Simulation summary

Calculations on FeCoNaF6 in P4_2nm with PBE+U yield a cell volume per atom of 12.7 A^3/atom.
With PBEsol, we obtain for GaIn3P4 in P3m1 (ε_[1-100] = -1%, uniaxial) a cell volume per atom of 23.9 A^3/atom.
With PBE, we obtain for Nb2ZrN3 in Immm (biaxially strained by +1.2% in the (100) plane) a cell volume per atom of 11.4 A^3/atom.
Calculations on IrPtGe2 in Pmc2_1 (biaxially strained by +0.8% in the (001) plane) with PET-OMat-S (machine-learned potential) yield a cell volume per atom of 16.5 A^3/atom.